Computed values

An O atom (bonded to 1 In and 2 Ga; 3.94 Å from the defect) at interstitial H (charge -1; as a hydroxyl; nearest metals Ga at 2.4 Å, In at 2.5 Å, In at 2.8 Å, In at 3.2 Å and Zn at 3.3 Å) in amorphous InGaZnO4 (cooled at 3 K/ps) was studied in LAK on r²SCAN geometries (remark: such values missed their lab check; a learned potential made the glass; it may ionize in a larger cell; metals trap two of the electrons, and in HSE06 such forms are almost never as stable as charge +1; includes a lasting rearrangement of the glass), where its ¹⁷O quadrupole coupling C_Q (eQV_zz/h) equals 1.81 MHz.
Within LAK on r²SCAN geometries, an O atom (bonded to 1 In, 1 Ga and 1 Zn; to 1 In and 2 Ga without the defect; 3.13 Å from the defect) at an O vacancy (charge +2; the missing O was bonded to 3 In and 1 Ga; nearest metals Ga at 2.1 Å, In at 2.3 Å, In at 2.4 Å, In at 2.8 Å and Zn at 2.9 Å) in amorphous In-Ga-Zn oxide (In:Ga:Zn = 3:2:1) (remark: such values missed their lab check; a learned potential made the glass; includes a lasting rearrangement of the glass) is found to have a ¹⁷O quadrupole coupling C_Q (eQV_zz/h) of 4.50 MHz.
An O atom (bonded to 2 In, 1 Ga and 1 Zn; 3.28 Å from the defect) at an O vacancy (charge 0; the missing O was bonded to 1 In and 2 Ga; nearest metals Ga at 1.4 Å, In at 1.7 Å, Ga at 2.9 Å, Zn at 3.3 Å and Ga at 3.4 Å) in amorphous In-Ga-Zn oxide (In:Ga:Zn = 1:2:1) was studied in LAK on r²SCAN geometries (remark: such values missed their lab check; a learned potential made the glass), where its ¹⁷O quadrupole coupling C_Q (eQV_zz/h) equals -2.17 MHz.
An O atom (bonded to 1 In, 1 Ga and 1 Zn at 1.85 to 2.18 Å) in amorphous multicomponent oxide with In, Ga and Zn cations in a mole ratio of 4:2:3 (defect-free, quenched sample 4) was studied in LAK on r²SCAN geometries (remark: such values missed their lab check; a learned potential made the glass), where its ¹⁷O quadrupole coupling C_Q (eQV_zz/h) equals 4.52 MHz.